First-principles data

Calculations on Pb2Mo2NO5 (P4/mmm) with r2SCAN+rVV10 yield a ΔH_f of -1.53 eV/atom. Calculations on Rb₂Sb₂Si (Ibam) with DFT-LDA yield a ΔH_f of -0.31 eV/atom. Calculations on HfMn2Ni9 (P4/mmm) with r2SCAN+rVV10 (remark: doubtful: it includes the strain energy of another functional's geometry) yield a ΔH_f of -0.28 eV/atom. With r2SCAN+D3(BJ), we obtain for AlBGaSb₃ (Cm) (remark: doubtful: it includes the strain energy of another functional's geometry) a ΔH_f of 0.05 eV/atom. With r²SCAN, we obtain for Cr4Zn2CN (P-3m1) a ΔH_f of -0.02 eV/atom. With HSE, we obtain for EuCo4P3 (P4/mmm) a ΔH_f of -0.52 eV/atom. With MACE-MPA-0 (machine-learned potential), we obtain for Co₄CuPd₃ (Immm) a ΔH_f of 0.02 eV/atom. Calculations on VRuCoGa (F-43m) with N12 yield a ΔH_f of -0.42 eV/atom.